A pair made of a fluorine interstitial and an oxygen interstitial in Si (charge 0, spin 1/2, about Cs symmetry, nucleus: Si with 4 Si at 2.33 to 2.36 Å, 5.45 Å from the atom with the most spin) was studied in DD-PBE0 on HSE06 geometries (remark: this charge is never the stable one; the isotropic part lacks core polarization), where its isotropic ²⁹Si hyperfine parameter A_iso equals -21.3 MHz and its ²⁹Si anisotropic hyperfine parameter b (with A∥ = a + 2b) equals -0.73 MHz.